Calculated properties

Na2LiTaS4 (P-42m) by r²SCAN => energy of formation -1.33 eV per atom
SrGeNb2O8 (C2/m, No. 12) by HSE06 => calculated band gap 5.61 eV
LaMnBiO6 (P312) by r²SCAN+rVV10 (remark: not the ground state) => mean electron mass 0.65 electron masses
ZnBi2TiO6 (R3, No. 146) by GW (G₀W₀@PBEsol) => calculated band gap 3.92 eV
Zr2Sn (I4/mcm, No. 140) by PBEsol => energy of formation -0.51 eV per atom
In3PAsSb (Imm2, No. 44) by PET-MAD-S 1.6 (machine-learned potential) => volume 29.5 Å³ per atom
ordered SrBr0.25Cl1.75 (P-43m, No. 215) by r²SCAN => mean electron mass 0.39 electron masses
Ti2S2SeTe (P3m1, No. 156) by r²SCAN+rVV10+SOC => energy of formation -1.32 eV per atom
La3NOS2 (C2/m, No. 12), +2.25% shear strain between [100] and [010] by r²SCAN => mean distance to the nearest neighbour 2.506 Å, shortest distance from La to its first shell of neighbours 2.262 Å, longest distance from La to its first shell of neighbours 2.486 Å
InB5P6 (R3) by r²SCAN => volume 13.6 Å³ per atom
Mg2CdZnTe4 (Cm, No. 8), -0.75% uniaxial strain along [010] by r²SCAN => calculated smallest direct gap 1.924 eV
BaIn2 (Imma, No. 74) by AM05 => volume 31.4 Å³ per atom
Ba2MgAu (Amm2, No. 38) by MACE-MPA-0 (machine-learned potential) (remark: without LO-TO splitting) => top optical phonon 195 cm⁻¹
MgPt2Si2 (C2/m) by rev-vdW-DF2 => volume 16.8 Å³ per atom
Sc2CuAl3 (Cm, No. 8), on the lattice of Y2CuAl3 by HSE06 => calculated band gap 0.00 eV
TiVCo2As2 (P-4m2, No. 115) by PET-OMat-S (machine-learned potential) (remark: without LO-TO splitting) => top optical phonon 292 cm⁻¹
Zn2Cd4SeTe5 (P3m1), +3% biaxial strain in the (0001) plane by PBEsol => energy relative to the unstrained cell 13.26 meV/atom, mean in-plane stress, positive in tension 2.209 GPa
δ′-NbN (P63/mmc), at 5 GPa by r²SCAN => change in volume -1.438 %
LaZrCo2Si2 (P-3m1, No. 164) by MACE-MPA-0 (machine-learned potential) => elastic constant C44 52.52 GPa, Poisson's ratio (Hill average) 0.282, longitudinal speed of sound in a polycrystal 5.606 km/s, transverse speed of sound in a polycrystal 3.089 km/s, elastic Debye temperature 391.1 K
Pt3In4 (Cmmm, No. 65) by TPSS => density of states within about 0.2 eV of the Fermi level 0.263 states/eV per atom
Hf2TiGeC4 (P3m1, No. 156) by HSE06 => mean electron mass 0.53 electron masses
Cd2Mg2SSe3 (P3m1, No. 156) by PET-OMAD-S (machine-learned potential) => bulk modulus 51 GPa
CsRbHgTe (F-43m) by HSE06+BSE => median energy of the optical transitions 2.689 eV
YScV2O8 (I-4, No. 82) by mBJ => mean electron mass 2.65 electron masses
rutile molybdenum dioxide (P4_2/mnm, No. 136), +3.6% shear strain between [110] and [001] by vdW-DF (remark: doubtful: the run may have ended in a false, metastable or unconverged electronic or spin state) => density of states within about 0.2 eV of the Fermi level 1.315 states/eV per atom, largest spin moment on one atom 0.001 μB
YTiNi4Ga2 (P-6m2, No. 187) by SevenNet-l3i5 (machine-learned potential) => bulk modulus 133 GPa
MgCdSn2As4 (I-4) by SevenNet-l3i5 (machine-learned potential) => elastic constant C44 20.06 GPa, Poisson's ratio (Hill average) 0.343, longitudinal speed of sound in a polycrystal 3.802 km/s, transverse speed of sound in a polycrystal 1.860 km/s, elastic Debye temperature 202.3 K
YGaN2 (P-4m2, No. 115), +0.5% uniaxial strain along [100] by CAM-B3LYP => calculated band gap 4.58 eV
CdSnSSe (R-3m) by r²SCAN => mean electron mass 0.20 electron masses
MnFeZn4 (P4/mmm, No. 123), -0.8% uniaxial strain along [100] by HSE06 => volume 14.4 Å³ per atom
NbW2Mo9 (Immm, No. 71), +0.75% biaxial strain in the (010) plane by PET-OMat-S (machine-learned potential) => volume 16.2 Å³ per atom
MgAuSb (F-43m, No. 216), on the lattice of MgPtSb by r²SCAN (remark: doubtful) => electron-phonon coupling constant λ 0.124, electrons' mean free path at 300 K 33.66 nm